{"formula": "HfWO4", "sg": "P-421m, tetragonal", "xc": "PET-OMat-S (machine-learned potential)", "remark": "doubtful: it relaxed to a cell whose proportions differ from the given one's by over 8%; without LO-TO splitting", "highest phonon wavenumber at q = 0 (without LO–TO splitting) [cm-1]": 747}
{"formula": "LaBi2", "sg": "Cmmm, orthorhombic", "xc": "SevenNet-l3i5 (machine-learned potential)", "remark": "without LO-TO splitting", "highest phonon wavenumber at q = 0 (without LO–TO splitting) [cm-1]": 105}
{"formula": "C2H7ClN4O5", "sg": "P21/c, monoclinic", "case": "at p = 4 GPa", "xc": "HSE06+D3(BJ)", "remark": "without LO-TO splitting", "highest phonon wavenumber at q = 0 (without LO–TO splitting) [cm-1]": 3707}
{"formula": "RuCu2Al4", "sg": "Cmmm", "xc": "HSEsol", "remark": "without LO-TO splitting", "highest phonon wavenumber at q = 0 (without LO–TO splitting) [cm-1]": 387}
{"formula": "Sr2HfFeO6", "sg": "Fm-3m, cubic", "xc": "GGA-PBEsol", "remark": "without LO-TO splitting", "highest phonon wavenumber at q = 0 (without LO–TO splitting) [cm-1]": 832}
{"formula": "Ce2S2Te", "sg": "P-3m1", "xc": "PET-OMat-S (machine-learned potential)", "remark": "without LO-TO splitting", "highest phonon wavenumber at q = 0 (without LO–TO splitting) [cm-1]": 241}
{"formula": "Hf4C3O", "sg": "Cmmm", "xc": "MACE-MPA-0 (machine-learned potential)", "remark": "without LO-TO splitting", "highest phonon wavenumber at q = 0 (without LO–TO splitting) [cm-1]": 622}
{"formula": "C10H6O6", "sg": "C2/c, monoclinic", "case": "at p = 1.5 GPa", "xc": "PET-OMAD-S+D3(BJ) (machine-learned potential)", "remark": "without LO-TO splitting", "highest phonon wavenumber at q = 0 (without LO–TO splitting) [cm-1]": 3214}
{"formula": "Fe3As", "sg": "Pm-3n, cubic", "xc": "GGA-PBEsol", "remark": "without LO-TO splitting", "highest phonon wavenumber at q = 0 (without LO–TO splitting) [cm-1]": 378}
{"formula": "Nb15Al", "sg": "Pm-3m", "xc": "MACE-MPA-0 (machine-learned potential)", "remark": "without LO-TO splitting", "highest phonon wavenumber at q = 0 (without LO–TO splitting) [cm-1]": 249}
{"formula": "Li2CuTaSe2S2", "sg": "Fmm2, orthorhombic", "xc": "PET-MAD-S 1.6 (machine-learned potential)", "remark": "without LO-TO splitting", "highest phonon wavenumber at q = 0 (without LO–TO splitting) [cm-1]": 410}
{"formula": "GaAl3BSb5", "sg": "R3m, rhombohedral", "xc": "PET-MAD-S 1.6 (machine-learned potential)", "remark": "without LO-TO splitting", "highest phonon wavenumber at q = 0 (without LO–TO splitting) [cm-1]": 525}
{"formula": "Mg3RuPd2Si3", "sg": "P-62m, hexagonal", "xc": "PET-OMAD-S (machine-learned potential)", "remark": "without LO-TO splitting", "highest phonon wavenumber at q = 0 (without LO–TO splitting) [cm-1]": 375}
{"formula": "SrGeF", "sg": "R-3m, rhombohedral", "xc": "PBEsol+D3", "remark": "without LO-TO splitting", "highest phonon wavenumber at q = 0 (without LO–TO splitting) [cm-1]": 290}
{"formula": "Ta2HfVC3", "sg": "Cm, monoclinic", "xc": "PET-OMat-S (machine-learned potential)", "remark": "without LO-TO splitting", "highest phonon wavenumber at q = 0 (without LO–TO splitting) [cm-1]": 720}
{"formula": "Cs4TaSb3N8", "sg": "P-4", "xc": "MACE-MPA-0 (machine-learned potential)", "remark": "without LO-TO splitting", "highest phonon wavenumber at q = 0 (without LO–TO splitting) [cm-1]": 892}
{"formula": "Ba3LaTa4Ir4", "sg": "I4mm, tetragonal", "xc": "PET-MAD-S 1.6 (machine-learned potential)", "remark": "without LO-TO splitting", "highest phonon wavenumber at q = 0 (without LO–TO splitting) [cm-1]": 213}
{"formula": "Pt4AuNi5", "sg": "P4/mmm, tetragonal", "xc": "GGA-PBEsol", "remark": "without LO-TO splitting", "highest phonon wavenumber at q = 0 (without LO–TO splitting) [cm-1]": 247}
{"formula": "Sr2PtLi", "sg": "R3m, rhombohedral", "xc": "GGA-PBEsol", "remark": "without LO-TO splitting", "highest phonon wavenumber at q = 0 (without LO–TO splitting) [cm-1]": 416}
{"formula": "Ti3VC4", "sg": "Cmmm", "xc": "GFN1-xTB (tight binding)", "remark": "without LO-TO splitting", "highest phonon wavenumber at q = 0 (without LO–TO splitting) [cm-1]": 621}
{"formula": "Mg3Y4Ga", "sg": "P4/mmm, tetragonal", "xc": "PET-OMat-S (machine-learned potential)", "remark": "without LO-TO splitting", "highest phonon wavenumber at q = 0 (without LO–TO splitting) [cm-1]": 222}
{"formula": "Sc2Ir3Sn2", "sg": "R3m, rhombohedral", "xc": "MACE-MPA-0 (machine-learned potential)", "remark": "without LO-TO splitting", "highest phonon wavenumber at q = 0 (without LO–TO splitting) [cm-1]": 229}
{"formula": "MnNi5Ga2", "sg": "I4/mmm, tetragonal", "xc": "MACE-MPA-0 (machine-learned potential)", "remark": "not the ground state; without LO-TO splitting", "highest phonon wavenumber at q = 0 (without LO–TO splitting) [cm-1]": 245}
{"formula": "Mg3Pb3Se5Te", "sg": "P3m1, trigonal", "xc": "PET-OMat-S+D3(BJ) (machine-learned potential)", "remark": "without LO-TO splitting", "highest phonon wavenumber at q = 0 (without LO–TO splitting) [cm-1]": 289}